First-principles data

formula  space group  functional  calculated direct band gap [eV]
Ga$_2$NpF$_6$  P-3m1  HSE06  1.84